Relaxed structures from a DFT study of a free-standing (110) film of 6 cation layers cut from rutile (P42/mnm) SnO2; 2×1 cell, bare, doped with 1 Ti for Sn per 43 Å² cell

They can include metastable forms, forms that only their symmetry keeps from distorting, and reference structures, such as a clean host or a free molecule. Many lattices were held, and may come from another functional. Learned potentials proposed many of the starting structures, and made any amorphous part.

A film (48 O, 23 Sn and 1 Ti atoms), relaxed in r2SCAN+rVV10:
72
Lattice="6.4011 0 0 0 6.7145 0 0 0 33.4" pbc="T T F"
O 3.2 3.331 6.99
O 6.4 3.331 6.99
O 1.599 1.226 8.241
O 4.8 1.226 8.241
Sn 1.599 3.336 8.157
Sn 4.8 3.336 8.157
O 1.599 5.447 8.237
O 4.8 5.447 8.237
Sn 3.199 6.694 8.508
Sn 6.4 6.694 8.508
O 3.199 3.341 9.611
O 6.4 3.341 9.611
O 3.2 6.7 10.495
O 6.4 6.7 10.495
Sn 3.2 3.345 11.639
Sn 6.4 3.345 11.639
O 1.599 2.027 11.723
O 4.8 2.027 11.723
O 1.599 4.662 11.72
O 4.8 4.662 11.72
Sn 1.599 6.702 11.828
Sn 4.8 6.702 11.828
O 3.2 6.702 13.097
O 6.4 6.702 13.097
O 3.2 3.348 13.724
O 6.4 3.348 13.724
Sn 1.599 3.348 15.022
Sn 4.8 3.348 15.022
O 1.599 1.294 15.105
O 4.8 1.294 15.105
O 1.599 5.402 15.107
O 4.8 5.402 15.108
Sn 3.2 6.705 15.156
Sn 6.4 6.705 15.156
O 3.2 3.348 16.338
O 6.4 3.348 16.338
O 3.199 6.709 17.195
O 6.4 6.709 17.195
O 1.599 2.049 18.429
O 4.8 2.049 18.43
Sn 3.199 3.352 18.378
Sn 6.4 3.352 18.378
O 1.599 4.654 18.425
O 4.8 4.654 18.426
Sn 1.599 6.709 18.511
Sn 4.8 6.709 18.51
O 3.2 6.709 19.807
O 6.399 6.709 19.807
O 0 3.358 20.438
O 3.199 3.358 20.438
Sn 1.599 3.358 21.706
Sn 4.8 3.358 21.702
O 1.599 1.321 21.798
O 4.8 1.321 21.806
O 1.599 5.395 21.802
O 4.8 5.395 21.811
Sn 0.001 0.001 21.892
Sn 3.197 0.001 21.892
O 3.202 3.358 23.047
O 6.398 3.358 23.047
O 0.01 0.006 23.907
O 3.189 0.006 23.907
Sn 0.016 3.364 25.029
Sn 3.182 3.364 25.029
Sn 4.8 0.007 25.242
O 1.599 2.087 25.307
O 4.8 2.114 25.332
O 1.599 4.641 25.306
O 4.8 4.614 25.331
Ti 1.599 0.007 25.439
O 0.086 0.008 26.41
O 3.112 0.008 26.41

A film (48 O, 23 Sn and 1 Ti atoms), relaxed in r2SCAN+rVV10:
72
Lattice="6.4011 0 0 0 6.7145 0 0 0 33.5" pbc="T T F"
O 3.199 3.331 6.987
O 6.399 3.332 6.987
O 1.599 1.225 8.23
O 4.799 1.225 8.23
Sn 1.598 3.336 8.153
Sn 4.799 3.336 8.153
O 1.598 5.447 8.229
O 4.799 5.447 8.23
Sn 3.199 6.694 8.5
Sn 6.399 6.694 8.5
O 3.198 3.339 9.607
O 6.4 3.339 9.607
O 3.198 6.702 10.487
O 6.4 6.702 10.487
Sn 3.199 3.346 11.637
Sn 6.399 3.346 11.637
O 1.599 2.029 11.721
O 4.799 2.028 11.717
O 1.599 4.663 11.715
O 4.799 4.664 11.712
Sn 1.599 6.703 11.821
Sn 4.799 6.703 11.818
O 3.2 6.703 13.089
O 6.398 6.703 13.089
O 3.203 3.352 13.725
O 6.396 3.352 13.725
Sn 1.599 3.352 15.021
Sn 4.799 3.352 15.034
O 1.599 1.298 15.093
O 4.799 1.297 15.104
O 1.599 5.406 15.098
O 4.799 5.407 15.108
Sn 0 6.71 15.146
Sn 3.198 6.71 15.146
O 0.007 3.352 16.347
O 3.191 3.352 16.347
O 0.01 0.002 17.186
O 3.188 0.002 17.186
O 4.8 2.052 18.4
Sn 3.205 3.359 18.393
Sn 6.394 3.359 18.393
O 4.8 4.665 18.395
Sn 1.599 0.002 18.512
Sn 4.8 0.001 18.488
O 1.599 2.061 18.471
O 1.599 4.657 18.467
O 3.21 0.002 19.794
O 6.39 0.002 19.795
O 3.277 3.365 20.465
O 6.322 3.365 20.465
Sn 1.599 3.364 21.701
Ti 4.8 3.365 21.661
O 1.599 1.327 21.776
O 4.8 1.378 21.777
O 1.599 5.402 21.781
O 4.8 5.352 21.781
Sn 3.218 0.007 21.873
Sn 6.381 0.007 21.873
O 3.257 3.366 22.978
O 6.342 3.366 22.978
O 3.208 0.014 23.892
O 6.392 0.014 23.892
Sn 3.207 3.373 24.963
Sn 6.393 3.373 24.963
O 1.599 2.127 25.222
O 1.599 4.621 25.221
Sn 1.599 0.017 25.342
O 4.8 2.125 25.274
O 4.8 4.622 25.273
Sn 4.8 0.017 25.358
O 0.005 0.02 26.513
O 3.193 0.02 26.513

A film (48 O, 23 Sn and 1 Ti atoms), relaxed in r2SCAN+rVV10:
72
Lattice="6.4011 0 0 0 6.7145 0 0 0 33.5" pbc="T T F"
O 3.195 3.327 7.004
O 6.395 3.326 7.004
Sn 1.594 3.331 8.171
Sn 4.795 3.331 8.171
O 1.594 1.221 8.26
O 4.795 1.221 8.26
O 1.594 5.442 8.256
O 4.795 5.442 8.256
Sn 3.195 6.689 8.529
Sn 6.395 6.689 8.527
O 3.194 3.335 9.623
O 6.395 3.335 9.623
O 3.194 6.694 10.514
O 6.395 6.694 10.513
Sn 3.194 3.339 11.649
Sn 6.395 3.339 11.65
O 1.594 2.021 11.736
O 4.794 2.021 11.736
O 1.594 4.656 11.733
O 4.794 4.656 11.733
Sn 1.593 6.696 11.845
Sn 4.796 6.696 11.845
O 3.194 6.696 13.111
O 6.394 6.696 13.115
O 3.194 3.342 13.734
O 6.394 3.342 13.733
Sn 1.593 3.343 15.03
Sn 4.794 3.343 15.03
O 1.593 1.289 15.118
O 4.795 1.289 15.118
O 1.593 5.396 15.12
O 4.794 5.396 15.12
Sn 3.194 6.7 15.166
Sn 6.394 6.7 15.179
O 3.193 3.343 16.345
O 6.394 3.343 16.345
O 3.193 6.705 17.202
O 6.394 6.705 17.222
O 1.591 2.046 18.443
O 4.795 2.046 18.443
Sn 3.193 3.348 18.38
Sn 6.393 3.349 18.381
O 1.591 4.65 18.438
O 4.795 4.651 18.438
Sn 1.607 6.706 18.534
Sn 4.779 6.706 18.533
O 3.193 6.707 19.843
O 6.393 6.706 19.822
O 3.193 3.356 20.429
O 6.393 3.355 20.445
Sn 1.604 3.357 21.695
Sn 4.781 3.357 21.696
O 1.658 1.289 21.814
O 4.727 1.289 21.815
O 1.658 5.425 21.818
O 4.727 5.425 21.819
Sn 6.393 -0.001 21.867
Ti 3.193 6.714 21.916
O 3.192 3.358 23.036
O 6.393 3.359 23.021
O 3.192 0.005 23.816
O 6.393 0.005 23.888
Sn 3.192 3.366 25.007
Sn 6.393 3.366 25.001
Sn 1.588 0.009 25.323
Sn 4.796 0.009 25.323
O 1.592 2.118 25.269
O 4.792 2.118 25.269
O 1.592 4.615 25.271
O 4.792 4.615 25.271
O 3.192 0.014 26.475
O 6.392 0.014 26.496

A film (48 O, 23 Sn and 1 Ti atoms), relaxed in r2SCAN+rVV10:
72
Lattice="6.4011 0 0 0 6.7145 0 0 0 33.5" pbc="T T F"
O 3.184 3.332 6.999
O 6.384 3.332 6.999
Sn 1.583 3.336 8.164
Sn 4.784 3.336 8.164
O 1.583 1.226 8.262
O 4.785 1.226 8.262
O 1.583 5.447 8.259
O 4.784 5.447 8.259
Sn 3.184 6.694 8.531
Sn 6.384 6.694 8.542
O 3.184 3.341 9.617
O 6.384 3.341 9.618
O 3.184 6.699 10.517
O 6.384 6.699 10.528
Sn 3.184 3.344 11.641
Sn 6.384 3.344 11.641
O 1.583 2.026 11.735
O 4.784 2.026 11.735
O 1.583 4.662 11.733
O 4.784 4.662 11.734
Sn 1.595 6.701 11.859
Sn 4.773 6.701 11.859
O 3.184 6.701 13.148
O 6.384 6.701 13.115
O 3.184 3.346 13.714
O 6.384 3.346 13.728
Sn 1.595 3.345 15.012
Sn 4.772 3.345 15.012
O 1.65 1.262 15.099
O 4.717 1.262 15.099
O 1.65 5.43 15.103
O 4.717 5.43 15.103
Sn 6.384 6.703 15.144
Ti 3.184 6.703 15.155
O 3.184 3.346 16.33
O 6.384 3.347 16.317
O 3.184 6.712 17.114
O 6.384 6.713 17.163
O 1.584 2.052 18.401
O 4.783 2.052 18.401
Sn 3.184 3.357 18.354
Sn 6.384 3.356 18.354
O 1.584 4.661 18.394
O 4.784 4.661 18.394
Sn 1.59 6.714 18.463
Sn 4.776 6.714 18.463
O 3.183 6.714 19.766
O 6.384 6.714 19.764
O 3.183 3.366 20.408
O 6.384 3.366 20.408
Sn 1.583 3.365 21.675
Sn 4.784 3.365 21.675
Sn 6.384 0.008 21.849
O 1.584 1.325 21.769
O 4.783 1.325 21.769
O 1.584 5.405 21.778
O 4.783 5.405 21.778
Sn 3.183 0.008 21.855
O 3.183 3.365 23.007
O 6.384 3.365 23.007
O 3.183 0.017 23.883
O 6.384 0.017 23.88
Sn 3.183 3.376 24.994
Sn 6.384 3.376 24.993
Sn 1.583 0.02 25.335
Sn 4.784 0.02 25.335
O 1.583 2.13 25.264
O 4.784 2.13 25.264
O 1.583 4.624 25.26
O 4.784 4.624 25.26
O 3.183 0.022 26.501
O 6.384 0.022 26.501
